Simulation summary

[r²SCAN] ZrCr2Al4 (I4/mmm): 4d-projected local density of states at the Fermi level per eV per zirconium atom = 0.38, 3d-projected local density of states at the Fermi level per eV per chromium atom = 0.20, 3p-projected local density of states at the Fermi level per eV per aluminum atom = 0.055
[r²SCAN] ZnPtRh (Pm): 4d-projected local density of states at the Fermi level per eV per rhodium atom = 1.11, 5d-projected local density of states at the Fermi level per eV per platinum atom = 0.61, 3d-projected local density of states at the Fermi level per eV per zinc atom = 0.015
[r²SCAN] GaRu₄Ta₃ (P4/mmm): 5d-projected local density of states at the Fermi level per eV per tantalum atom = 0.85, 4d-projected local density of states at the Fermi level per eV per ruthenium atom = 0.75, 4s-projected local density of states at the Fermi level per eV per gallium atom = 0.054, 4p-projected local density of states at the Fermi level per eV per gallium atom = 0.15
[r²SCAN] Ag₄RuY₅ (P4/mmm): 4d-projected local density of states at the Fermi level per eV per yttrium atom = 0.73, 4d-projected local density of states at the Fermi level per eV per ruthenium atom = 0.43, 4d-projected local density of states at the Fermi level per eV per silver atom = 0.059
[r²SCAN+rVV10] Y₅CaAs₆ (C2/m): 3d-projected local density of states at the Fermi level per eV per calcium atom = 0.10, 4d-projected local density of states at the Fermi level per eV per yttrium atom = 0.11, 4s-projected local density of states at the Fermi level per eV per arsenic atom = 0.002, 4p-projected local density of states at the Fermi level per eV per arsenic atom = 0.33
[r²SCAN+rVV10] La2C (R-3m): 5d-projected local density of states at the Fermi level per eV per lanthanum atom = 0.65, 4f-projected local density of states at the Fermi level per eV per lanthanum atom = 0.059, 2p-projected local density of states at the Fermi level per eV per carbon atom = 0.087
[r²SCAN] TbAsSe (Pnma): 5d-projected local density of states at the Fermi level per eV per terbium atom = 0.001, 4s-projected local density of states at the Fermi level per eV per arsenic atom = 0.002, 4p-projected local density of states at the Fermi level per eV per arsenic atom = 0.009, 4p-projected local density of states at the Fermi level per eV per selenium atom = 0.002
[r²SCAN] IrRhZr₂Ge₂ (Pmc2₁): 4d-projected local density of states at the Fermi level per eV per zirconium atom = 0.87, 4d-projected local density of states at the Fermi level per eV per rhodium atom = 0.61, 5d-projected local density of states at the Fermi level per eV per iridium atom = 0.59, 4s-projected local density of states at the Fermi level per eV per germanium atom = 0.013, 4p-projected local density of states at the Fermi level per eV per germanium atom = 0.23
[r²SCAN] Pd₄BaSi₄ (I4/m): 5d-projected local density of states at the Fermi level per eV per barium atom = 0.57, 4d-projected local density of states at the Fermi level per eV per palladium atom = 0.053, 3p-projected local density of states at the Fermi level per eV per silicon atom = 0.12
[r²SCAN] ZrTl (P4/mmm): 4d-projected local density of states at the Fermi level per eV per zirconium atom = 0.89, 6s-projected local density of states at the Fermi level per eV per thallium atom = 0.033, 6p-projected local density of states at the Fermi level per eV per thallium atom = 0.18
[r²SCAN] In₃RhMg (Cmcm): 4d-projected local density of states at the Fermi level per eV per rhodium atom = 0.38, 5s-projected local density of states at the Fermi level per eV per indium atom = 0.11, 5p-projected local density of states at the Fermi level per eV per indium atom = 0.31
[r²SCAN] Mn₁₂Zr₂P₇ (P6̄): 4d-projected local density of states at the Fermi level per eV per zirconium atom = 0.41, 3d-projected local density of states at the Fermi level per eV per manganese atom = 0.47, 3p-projected local density of states at the Fermi level per eV per phosphorus atom = 0.088
[r²SCAN] Al₂FeMn (I4/mmm): 3d-projected local density of states at the Fermi level per eV per manganese atom = 0.50, 3d-projected local density of states at the Fermi level per eV per iron atom = 0.74, 3p-projected local density of states at the Fermi level per eV per aluminum atom = 0.24
[r²SCAN] RhSrGeSi₂ (I4mm): 4d-projected local density of states at the Fermi level per eV per strontium atom = 0.24, 4d-projected local density of states at the Fermi level per eV per rhodium atom = 0.37, 4s-projected local density of states at the Fermi level per eV per germanium atom = 0.033, 4p-projected local density of states at the Fermi level per eV per germanium atom = 0.31, 3p-projected local density of states at the Fermi level per eV per silicon atom = 0.26
[r²SCAN+U+rVV10] CsRb2Cu2Cl6 (C2/m): 3d-projected local density of states at the Fermi level per eV per copper atom = 1.72, 3p-projected local density of states at the Fermi level per eV per chlorine atom = 0.33
[r²SCAN] InAu₃Ag (P2₁/m): 4d-projected local density of states at the Fermi level per eV per silver atom = 0.049, 5d-projected local density of states at the Fermi level per eV per gold atom = 0.077, 5s-projected local density of states at the Fermi level per eV per indium atom = 0.14, 5p-projected local density of states at the Fermi level per eV per indium atom = 0.35